{"compound": "rhombohedral platinum telluride PtTe", "space_group": "R-3m, #166", "system": "free-standing 2D crystal, 3-layer slab", "method": "PBE+D3(BJ)", "cleavage energy [J/m²]": 1.00}
{"compound": "alpha-MgCl2", "system": "free-standing 2D crystal, 2-layer slab", "method": "PBE+D3(BJ)", "cleavage energy [J/m²]": 0.21}
{"compound": "2H-WSSe", "space_group": "P63mc, #186", "system": "free-standing 2D crystal, 4-layer slab", "method": "PET-MAD-S 1.6+D3(BJ) (machine-learned potential)", "cleavage energy [J/m²]": 0.53}
{"compound": "CuSnO2", "space_group": "P4mm", "system": "sheet, 2 layers", "method": "DFT (LDA)", "remark": "doubtful", "cleavage energy [J/m²]": 0.28}
{"compound": "1T-HfS2", "space_group": "P-3m1, #164", "system": "free-standing 2D crystal, 3-layer slab", "method": "r²SCAN+D3(BJ)", "cleavage energy [J/m²]": 0.35}
{"compound": "gamma-GaSe", "space_group": "R3m", "system": "sheet, 2 layers", "method": "rev-vdW-DF2", "cleavage energy [J/m²]": 0.26}
{"compound": "r-BN", "space_group": "R3m", "system": "sheet, 4 layers", "method": "rev-vdW-DF2", "cleavage energy [J/m²]": 0.41}
{"compound": "tetragonal BaSnF4", "system": "free-standing 2D crystal, 2-layer slab", "method": "PET-MAD-S 1.6+D3(BJ) (machine-learned potential)", "cleavage energy [J/m²]": 0.31}